First-principles data

* F/α-cristobalite SiO2(101) at a coverage of 4.9 nm⁻², etch step (*O)2SiF2 + ClF3(g) → (*O)SiF3 + *OClF2 (ClF3 breaking the Si-O back bond; once the site has reacted with 1 HF), periodic slab with a lateral area of 1.63 nm²: RPBE//r2SCAN+rVV10 (remark: not checked against measurements) E_ads = E(surface + reactant) − E(surface) − E(reactant) 0.11 eV